First-principles data

With LAK on r²SCAN geometries, we obtain for a Ga atom (bonded to 5 O; 3.90 Å from the defect) at an O vacancy (charge 0; the missing O was bonded to 2 In, 1 Ga and 1 Zn; nearest metals Ga at 1.4 Å, In at 2.0 Å, Zn at 2.5 Å, In at 2.7 Å and Zn at 3.2 Å) in amorphous InGaZnO4 (remark: such values missed their lab check; a learned potential made the glass; the sign means little, as η is near 1) a C_Q (e²qQ/h) of ⁷¹Ga of -7.8 MHz.